First-principles data

Al2 Cu1 in I4/mcm, #140, iridium-for-aluminum substitution / r2SCAN / Bader charge of Ir -2.24 e / magnetic moment of Ir 0.0 μB / relaxation volume -4.9 Å³ / shortest Ir-Al distance 2.47 Å / shortest Ir-Cu distance 2.71 Å
O vacancy in the vicinity of the a-InGaZnO₄/a-SiO₂ interface, distance from interface 2 into the amorphous InGaZnO₄: 0.7 Å / r2SCAN (remark: one site in one model; a metastable level in HSE06; the glass itself may hold the carrier; the same calculation in HSE06 missed its lab check) / transition level above valence band of amorphous InGaZnO4 (+1/0) 0.78 eV
TiN(001)/m-HfO₂(010)/TiN(001) (+3.7 O/nm²), interstitial H (2.2 Å into the monoclinic HfO2(010) from the electrode's outer plane; nearest its centre are H at 0.0 Å, O at 1.0 Å and O at 2.0 Å) in a stack / PBEsol on r²SCAN geometries (remark: atoms' shifts narrowly missed their lab check; one small model of the interface) / initial-state O 1s binding-energy shift caused by the defect (one atom 1.0 Å from the defect's centre) 0.84 eV / initial-state O 1s binding-energy shift caused by the defect (one atom 2.0 Å from the defect's centre) 0.22 eV / initial-state O 1s binding-energy shift caused by the defect (one atom 2.5 Å from the defect's centre) -0.07 eV / initial-state Ti 2p binding-energy shift caused by the defect (one atom 2.5 Å from the defect's centre) -0.15 eV / initial-state O 1s binding-energy shift caused by the defect (one atom 2.6 Å from the defect's centre) 0.00 eV / initial-state Hf 4f binding-energy shift caused by the defect (one atom 2.6 Å from the defect's centre) 0.36 eV
Ni1 Si1 in Pnma, #62, (011) facet, outer planes as cut: Ni2/Si2/Si2/Ni2 at depths of 0.0/0.8/1.7/2.5 Å, axes: 5.2 × 3.4 × 5.6 Å / RPBE//rev-vdW-DF2 (remark: not checked against measurements) / work function 4.28 eV [experiment: Ni1 Si1 (Pnma): work function 4.82 eV]
Os1 Si1 in Pm-3m, #221, vacancies created by randomly removing Os atoms, mean over directions with stationary atoms, defect-to-lattice-site ratio 6.1:100, or 12% of the osmium positions / r²SCAN + Kubo-Greenwood on PBEsol geometries (remark: not checked against measurements; spin-orbit coupling, which is left out, would probably raise it) / residual resistivity 42.4 μΩ cm / residual resistivity per defect concentration 6.9 μΩ cm per % of sites
the gas-phase dissociation tBuSH → tBu + SH, parent molecule: tert-butanethiol / r²SCAN-D4//ωB97X-D3(BJ) (remark: not checked against measurements) / bond dissociation energy at 0 K 2.74 eV
H2O adsorbed on Ge(111), with one H on each top Ge atom, coverage 0.80 per nm², intact / ωB97M-V//r²SCAN+rVV10 (remark: not checked against measurements) / adsorption energy (negative if bound) -0.13 eV
δ-Ni₅Ga₃, with b the longer of the a and b axes / r²SCAN + SOC (remark: not checked against measurements) / ballistic conductance per area (across the (001) plane) 0.587 ×10¹⁵ S/m² / ballistic conductance per area (across the (100) plane) 0.644 ×10¹⁵ S/m² / ballistic conductance per area (across the (010) plane) 0.483 ×10¹⁵ S/m² / ballistic conductance per area (across the (110) plane) 0.568 ×10¹⁵ S/m² / ballistic conductance per area (across the (101) plane) 0.591 ×10¹⁵ S/m² / ballistic conductance per area (across the (011) plane) 0.578 ×10¹⁵ S/m²
wurtzite AlN with Ga on 8.33% of the cation sites and Lu on 8.33% of the cation sites, stress-free, one quasi-random Al40Ga4Lu4N48 cell / PBEsol (remark: not checked against measurements) / lattice constant a 3.167 Å / lattice constant c 5.047 Å
a-InGaZnO₄ (low density, 4.75 g/cc), In atom (neighbours O at 2.04, 2.05, 2.12, 2.22 and 2.30 Å; nearest metal Ga at 2.89 Å; 3.99 Å from the defect) at an O vacancy holding one H (charge 0; as H on metal; the missing O was bonded to 2 In and 1 Ga; nearest metals Ga at 1.8 Å, In at 2.0 Å, In at 3.0 Å, Zn at 3.1 Å and In at 3.8 Å) / LAK on r²SCAN geometries (remark: a learned potential made the glass; this form is never the stable one in HSE06) / net s spin on the atom (in its PAW sphere) -0.001 electrons / net p spin on the atom (in its PAW sphere) -0.001 electrons / net d spin on the atom (in its PAW sphere) 0.000 electrons
rock-salt AlN doped with 8.33 at.% Sc (cation basis), unstressed, disorder represented by a single Al₄₄Sc₄N₄₈ quasirandom cell / r²SCAN+rVV10 (remark: this method missed its lab check) / energy relative to the wurtzite phase 250.6 meV per formula unit
fluorinated β-Ga2O3(010), with 11.6 F per nm², reaction Ga* + 3 F* + 2 CH3CN(g) → Ga vacancy + GaF3(CH3CN)2(g) at a top Ga atom (originally bonded to 3 F and 2 O), 1.37 nm² cell / r²SCAN+rVV10 (remark: not checked against measurements; the surface is metastable, as it has a lower form) / overall reaction energy per atom removed 3.25 eV
wurtzite-type Al₀.₇₅Sc₀.₂₅N with gallium substituted on 8.33% of the cation sites, (0001) film, +3% biaxial strain, Al₃₂Sc₁₂Ga₄N₄₈ SQS cell, homogeneous polarization switching via the h-BN-like structure / r2SCAN (remark: not checked against measurements) / switching barrier 136.2 meV per formula unit / energy of the reversed state relative to the start, with the dopants left in place 4.3 meV per formula unit
the reaction CH2OH* → CH2* + OH* on Si-terminated CoSi2(111) / rev-vdW-DF2 (remark: this method missed its lab check) / activation barrier from the adsorbed reactant 0.31 eV
Sn in I4₁/amd, #141, glide by [100] on the (010) slip plane / r2SCAN / slip vector length 5.885 Å
monoclinic (P21/c) ZrO₂ where La and Ga occupy 3.12% and 3.12% of the cation sites and compensating vacancies occupy 1.56% of the O sites, unstressed, disorder represented by a single Zr₃₀LaGaO₆₃ quasirandom cell / r²SCAN+rVV10 (remark: not checked against measurements) / shortest edge of the pseudocubic cell 5.137 Å / middle edge of the pseudocubic cell 5.220 Å / longest edge of the pseudocubic cell 5.314 Å
layered hexagonal phase of GaN with a scandium cation fraction of 37.5%, constrained to stay flat, unstressed, disorder represented by a single Ga₃₀Sc₁₈N₄₈ quasirandom cell / PBEsol / lattice constant a 3.470 Å / lattice constant c 4.522 Å
Ru in P6₃/mmc, #194, freestanding [2-1-10]-oriented nanowire, 1.21 nm in diameter,, 23 atoms/cell, 300 K, I ∥ wire axis / PBEsol on rescaled r²SCAN geometries (remark: not checked against measurements; functionals differ widely on its moments; its moments gain little, and may vanish with more k-points) / ballistic conductance 21.4 G₀ / ballistic conductance per cross-sectional area 1.46 ×10¹⁵ S/m² / ratio to the bulk's ballistic conductance per area 0.994 / ratio to the bulk's conductivity (at the same constant relaxation time) 0.605
gaseous Si(NEtMe)(OMe)3, name: (ethylmethylamino)trimethoxysilane / ωB97M-V//ωB97X-D3(BJ) / change in the cation's energy on relaxing from the neutral's geometry -0.70 eV
Na interstitial in a-Ga₂O₃, E_F = E_CBM − E_g/2 / PBEsol on r²SCAN geometries (remark: not checked against measurements; a learned potential made the glass) / most stable charge state 1 e
Ni3Sn-type La₃Al, DFT-r2SCAN optimised crystal structure / HSE06 / ballistic conductance per area (across the (0001) plane) 0.378 ×10¹⁵ S/m² / ballistic conductance per area (across the (10-10) plane) 0.527 ×10¹⁵ S/m² / ballistic conductance per area (across the (11-20) plane) 0.520 ×10¹⁵ S/m² / ballistic conductance per area (across the (10-11) plane) 0.472 ×10¹⁵ S/m²
GaAs (F-43m) with C on 3.12% of the As sites (6.9×10²⁰ cm⁻³), periodic array of neutral dopants, at the undoped r2SCAN lattice, no spin-orbit coupling / r2SCAN (remark: the same calculation in HSE06 missed its lab check) / rise of the absorption edge (undoped host with as many holes in rigid bands) 0.417 eV / optical effective mass (undoped host with as many holes in rigid bands) 0.409 m_e / unscreened plasma energy (undoped host with as many holes in rigid bands) 1.52 eV
As1 Ga1, nitrogen-for-arsenic substitution adjacent to a silicon-for-arsenic substitution, charge -1, atom: Si with 4 Ga at 2.37 to 2.42 Å, part of the defect / r2SCAN / Bader charge of Si (ground state) -0.11 e
gaseous MgEt(NH2), name: amido(ethyl)magnesium / binary-encounter-Bethe (BEB) theory on Hartree-Fock orbitals with an ωB97M-V threshold (remark: not checked against measurements) / total electron-impact ionization cross section at 10 eV 0.369 Å² / total electron-impact ionization cross section at 12 eV 1.08 Å² / total electron-impact ionization cross section at 15 eV 2.41 Å² / total electron-impact ionization cross section at 20 eV 5.11 Å² / total electron-impact ionization cross section at 30 eV 8.61 Å² / total electron-impact ionization cross section at 50 eV 11.2 Å²
wurtzite-type AlN with scandium substituted on 4.17% of the cation sites, unstressed, disorder represented by a single Al₄₆Sc₂N₄₈ quasirandom cell / r²SCAN+rVV10 (remark: this method missed its lab check) / electromechanical coupling kt² 7.8 %
bare TiN(100), N atom (in C2H6N; bonded to 2 C, and to Ti of the surface) of the adsorbed product of the step SiMe3(NMe2) → SiMe3* + NMe2*, coverage 0.86 per nm² / RPBE ΔSCF on r²SCAN+rVV10 geometries (remark: its lab check passed, but had no case like this; the product may have lower forms; the hole is probably overscreened in this small cell) / core-level N 1s binding energy (from the Fermi level, calibrated to one measured line) 397.94 eV / core-level N 1s binding-energy shift (relative to the substrate's own line) 0.72 eV
In1 P1 in F-43m, #216, S_P at the (111) intrinsic stacking fault, in the q = +1 charge state / r²SCAN (VASP) / Bader charge of S (on the site nearest the fault plane) -0.9 e / shortest S-In distance (on the site nearest the fault plane) 2.666 Å / displacement of S off its site (on the site nearest the fault plane) 0.00 Å / Bader charge of S (far from the fault) -0.9 e / shortest S-In distance (far from the fault) 2.665 Å / displacement of S off its site (far from the fault) 0.00 Å
amorphous In-Ga-Zn oxide (In:Ga:Zn = 1:3:2), Ga atom (bonded to 4 O; 3.01 Å from the defect) at an O vacancy holding one H (charge +1; as H on metal; the missing O was bonded to 2 In and 1 Ga; nearest metals Ga at 1.8 Å, In at 2.1 Å, In at 2.2 Å, Ga at 3.1 Å and Ga at 3.2 Å) / LAK on r²SCAN geometries (remark: such values missed their lab check; a learned potential made the glass; the sign means little, as η is near 1) / quadrupole coupling C_Q of ⁷¹Ga 20.5 MHz
Ir in Fm-3m, free-standing 1.78 nm thick (111) film, 8 atomic layers, with 7.8 N atoms/nm² adsorbed in an ordered layer on the top face / r2SCAN (remark: the adsorbed layer is unstable against desorbing as molecules) / relaxed interlayer spacing (layers 1 and 2 from the top) 2.323 Å / relaxed interlayer spacing (layers 2 and 3 from the top) 2.195 Å / relaxed interlayer spacing (layers 3 and 4 from the top) 2.229 Å
Sr/Si co-substituted wurtzite AlN with cation-site fractions of 4.17% Sr and 4.17% Si, unstressed, disorder represented by a single Al₄₄Sr₂Si₂N₄₈ quasirandom cell / HSE06 (remark: the same calculation in r2SCAN+rVV10 missed its lab check) / optical permittivity perpendicular to c 4.24 / optical permittivity along c 4.39
W on free-standing pristine 1L 1H-WSe₂ under +2% biaxial strain (tensile) / HSE06+rVV10 on r²SCAN+rVV10 geometries (remark: the same calculation in r2SCAN+rVV10 missed its lab check; a lower state that displaces an atom of the sheet isn't counted) / binding energy (at its deepest site, against the free atom, positive if bound) 4.54 eV
Mo(110) with adsorbed cyclo-C(CH₂CH₃)CH₂CH₂CH₂CH / rev-vdW-DF2 / shortest bond from adsorbate H to surface Mo 2.07 Å / shortest bond from adsorbate C to surface Mo 2.22 Å / longest C-C bond length within the adsorbate 1.54 Å / C-H bond length within the adsorbate 1.15 Å